{"formula": "transition state of the gas-phase reaction Ru(C2H5)Cp(CO)2 + Si(OH)(NH2)3 → Ru(OSi(NH2)3)Cp(CO)2 + C2H6", "case": "singlet path; second reactant: a molecular model of a silanol on nitride; surface modeled: silicon nitride", "xc": "ωB97X-D3(BJ)", "remark": "another of the model's groups binds in the highest saddle, which may lie too low", "H–O Mayer BO (bond being broken)": 0.37, "Mayer bond order of the forming Ru-O bond": 0.31}